C14H12N2O (space group P-1); r2SCAN; band gap Eg neglecting spin-orbit coupling (r2SCAN): 2.75 eV
orthorhombic Sr2PO3N (space group Pnma, orthorhombic); r2SCAN; band gap Eg neglecting spin-orbit coupling (r2SCAN): 4.44 eV
monoclinic TlSb3S5 (space group P2_1/c, monoclinic); r2SCAN; band gap Eg neglecting spin-orbit coupling (r2SCAN): 1.74 eV
triclinic C13H14Br2 (space group P-1, triclinic); r2SCAN; band gap Eg neglecting spin-orbit coupling (r2SCAN): 4.21 eV
tetragonal Be2CaN2 (space group I4/mcm, tetragonal); r2SCAN; band gap Eg neglecting spin-orbit coupling (r2SCAN): 2.91 eV
triclinic KZn2HP2O8 (space group P-1, triclinic); r2SCAN; band gap Eg neglecting spin-orbit coupling (r2SCAN): 4.70 eV
monoclinic Al2CdGeO6 (space group C2/c, monoclinic); r2SCAN; band gap Eg neglecting spin-orbit coupling (r2SCAN): 2.95 eV
triclinic SnSr4N4 (space group P-1, triclinic); r2SCAN; band gap Eg neglecting spin-orbit coupling (r2SCAN): 1.07 eV